Calculated properties

Compound; Case; Theory; Remark; Shift of the vacuum level from the unmodified surface (against the potential deep in the slab) [eV]
α-quartz SiO2(0001) with 9.7 F per nm², after adsorbing 4.2 HF per nm²; 1.44 nm² cell; rev-vdW-DF2//r²SCAN+rVV10; a rebuilt layer, which a real surface needn't reach; 0.06